First-principles data

* amorphous gallium-zinc oxide (5:1 Ga:Zn), Zn atom (neighbours O at 1.96, 1.98, 2.01 and 2.03 Å; nearest metal Zn at 3.06 Å; 2.44 Å from the defect) at interstitial H (charge 0; as unbonded H; nearest metals Zn at 2.4 Å, Ga at 2.6 Å, Ga at 2.7 Å, Ga at 2.7 Å and Ga at 2.8 Å): HSE06 on r²SCAN geometries (remark: a learned potential made the glass; the isotropic part lacks core polarization; this form is never the stable one in HSE06) isotropic ⁶⁷Zn hyperfine coupling -10.7 MHz, principal ⁶⁷Zn hyperfine value (smallest in size) -10.2 MHz, principal ⁶⁷Zn hyperfine value (middle in size) -10.8 MHz, principal ⁶⁷Zn hyperfine value (largest in size) -11.1 MHz
* low-density a-InGaZnO4 (ρ = 4.75 g/cm³), Zn atom (neighbours O at 1.90 and 1.93 Å; nearest metal Zn at 2.74 Å; 2.34 Å from the defect) with the most spin in its sphere at an O vacancy holding one H (charge 0; as H on metal; the missing O was bonded to 1 In and 3 Zn; nearest metals Zn at 1.8 Å, Zn at 1.9 Å, In at 2.1 Å, Zn at 2.3 Å and Zn at 3.4 Å): LAK on r²SCAN geometries (remark: not checked against measurements; a learned potential made the glass; the isotropic part lacks core polarization; this form is never the stable one in HSE06) isotropic ⁶⁷Zn hyperfine coupling 365 MHz, principal ⁶⁷Zn hyperfine value (smallest in size) 352 MHz, principal ⁶⁷Zn hyperfine value (middle in size) 358 MHz, principal ⁶⁷Zn hyperfine value (largest in size) 385 MHz